We ran DFT-r2SCAN on Cs2PbCuF6 [Fm-3m, No. 225] and found that its volume is 18 Å³ per atom.
When CuAgAu2 [Pmm2] is calculated with DFT-r2SCAN, the formation energy is 0.0 eV per atom.
We ran DFT-r2SCAN on Mg2GaNbN4 [Pmn21] and found that its bulk over shear modulus is 2.22, its longitudinal sound speed is 7.32 km/s, its transverse sound speed is 3.88 km/s, its mean sound speed is 4.34 km/s, its Debye temperature is 555 K and its minimum lattice thermal conductivity is 1.5 W/(m K).
We ran DFT-r2SCAN on PtCu4Au [Pmmm, No. 47] and found that its electrons per atom (filled shells, Pt 5d) is 9.2, its band centre from the Fermi level (filled shells, Pt 5d) is -3.13 eV, its electrons per atom (filled shells, Cu 3d) is 9.8, its band centre from the Fermi level (filled shells, Cu 3d) is -2.60 eV, its electrons per atom (filled shells, Au 5d) is 9.7 and its band centre from the Fermi level (filled shells, Au 5d) is -4.99 eV.
We ran r2SCAN+U+rVV10 on BaFeI4 [I4_122, No. 98] and found that its volume is 46 Å³ per atom.
When CoPtZnGa [F-43m, No. 216] is calculated with DFT-r2SCAN, the volume is 13 Å³ per atom.
We ran DFT-r2SCAN on Na2AlUS5 [Cmc21] and found that its volume is 24 Å³ per atom.
When Mo3Se3I [R-3, No. 148] is calculated with DFT-r2SCAN, the mean Bader charge (Mo) is 0.84 e, the mean Bader charge (Se) is -0.73 e and the mean Bader charge (I) is -0.32 e.